Calculated properties

PbHg2ZnTe4 [Pmm2], +1% biaxial strain in the (001) plane by SCAN (remark: doubtful: the gap is so narrow that the bands may be crossed or inverted) => calculated band gap 0.14 eV
ZrSiCSn [P3m1, No. 156] by PET-OMat-S (machine-learned potential) (remark: doubtful: the cell's symmetry or starting geometry may have kept it from a lower structure; without LO-TO splitting) => top zone-centre optical mode 838 cm⁻¹